Calculated properties

According to optB86b-vdW, CaSn2N2 [R-3m] has an effective mass of electrons of 1.23 m_e. At the SG4 level, Zn2Sn2P3Sb [C2, no. 5] shows an effective mass of electrons of 0.05 m_e. At the GGA-PBEsol level, GaVO4 [Cmcm, no. 63] shows an effective mass of electrons of 2.89 m_e. According to AM05, CsLiSeO4 [F-43m] has an effective mass of electrons of 0.73 m_e. At the optB88-vdW level, Sr2P2O7 [C2/m, no. 12] shows an effective mass of electrons of 0.47 m_e. According to r2SCAN+D3(BJ), Lu2Y2GaN5 [R-3m, no. 166] has an effective mass of electrons of 0.28 m_e. According to TASK, SrHg3F8 [Pm-3m] has an effective mass of electrons of 0.50 m_e. At the GGA-PBEsol level, CdZn4S3Te2 [Imm2, no. 44] shows an effective mass of electrons of 0.11 m_e.